At the DFT (PBEsol) level, MnPd₃PtZn₃ (space group Pmmm) shows an alloy formation enthalpy from the Pmmm parent compounds MnPd₄Zn₃ and MnPt₄Zn₃ of -14.14 meV atom⁻¹, a ν (Hill average) of 0.329, a polycrystalline longitudinal sound velocity of 4.783 km/s, a S-wave velocity of the polycrystalline material of 2.413 km/s and a Debye temperature from elastic constants of 335.0 K.